Calculated properties

Sc2O3 [Ia-3], Be migration by the vacancy mechanism, bixbyite, on Sc's site, paired with a vacancy of Sc, charge -4 / r²SCAN (remark: The guest and the vacancy have formal charges of one sign, so they may repel, and be kept together only by the definition) / three-dimensional migration energy 2.32 eV
MnCaSr3O6 [R-3c, #167], (10-11) face, terminated by O over SrCa and, on the other side, terminated by Sr over O / r2SCAN+U / mean surface energy γ 1.27 J/m2 / filled surface-state position with respect to the VB maximum 0.72 eV / onset of empty surface states below the bulk CB edge 0.45 eV / directionally averaged mean tensile surface stress f 0.6 N/m
ScTe [P63/mmc], (10-10) surface, ending in Te (out of Sc2Te) over 2 Sc (out of Sc2Te) and 2 Te / r²SCAN / work function φ 3.49 eV
Mo0.75Cr2.25Ge [Pm-3n, #223], statistically disordered mixed crystal / r²SCAN / mean absolute spin magnetic moment within Cr atomic spheres 1.98 μB / mean absolute spin magnetic moment within Mo atomic spheres 0.26 μB
ordered GeSe0.25S0.75 [Pm, #6], (103) face, terminated by Ge over 2 S, from the bulk band edges / r2SCAN+rVV10 / ionization potential 4.81 eV
In4Ni4Ca3 [I-43m, #217], (211) face, terminated by In over 2 In and, on the other side, terminated by CaNiIn over 2 Ni / r²SCAN / mean surface energy γ 1.10 J/m2 / directionally averaged mean tensile surface stress f 0.9 N/m
ferroelectric LiNbO3 [R3c], Sb on Nb's site / DD-RSH-CAM / full width at half maximum of the emission band at 300 K for electron capture at charge +1 0.81 eV
RhZnF5 [C2/c, #15], (001) face, terminated by a half layer of Rh over F, from the bulk band edges / HSE / conduction band minimum below the vacuum level 5.78 eV